Crystal & Functional & Dipole moment μ [D] & HOMO level [eV] & Calculated HOMO/LUMO gap, ΔE_H-L [eV] & Zero-point energy (ZPE) [kJ/mol] & S° at T = 298 K [J/(mol K)] & Wavenumber of the strongest IR-active mode in the harmonic approximation [cm^-1] \\
\hline
gaseous BH2(NHMe) & PBE0-D3(BJ) & 2.03 & -7.89 & 7.72 & 201.6 & 268 & 2649 \\
gaseous Zr(SiH3)(OMe)3 & PBE0-D3(BJ) & 4.26 & -6.47 & 5.88 & 388.2 & 532 & 1204 \\